First-principles data

In2Ga3As5 (space group R3m, #160); PBE; a 4.193 angstrom; lattice parameter c 51.46 angstrom; volumetric mass density 5.172 g/cm3; mean nearest-neighbor separation 2.525 angstrom
Sr2RuSnO6 (space group I4/m, #87); PBEsol; a 5.587 angstrom; lattice parameter c 8.117 angstrom; volumetric mass density 6.436 g/cm3; mean nearest-neighbor separation 2.108 angstrom; shortest center-to-vertex distance in the Sn coordination polyhedron 2.051 angstrom; maximum first-shell bond length around tin 2.075 angstrom
W2MoCrN4 (space group P-3m1, #164), -1% axial strain in the [0001] direction; r2SCAN (remark: doubtful); a 2.841 angstrom; lattice parameter c 10.98 angstrom; volumetric mass density 12.37 g/cm3; mean nearest-neighbor separation 2.122 angstrom; shortest center-to-vertex distance in the N coordination polyhedron 2.086 angstrom; maximum first-shell bond length around nitrogen 2.224 angstrom
In5AlP2As4 (space group Pm, #6), -2.4% (001) biaxial strain; PBE; a 7.219 angstrom; b lattice parameter 4.154 angstrom; lattice parameter c 10.59 angstrom; volumetric mass density 5.035 g/cm3; mean nearest-neighbor separation 2.542 angstrom; shortest center-to-vertex distance in the As coordination polyhedron 2.481 angstrom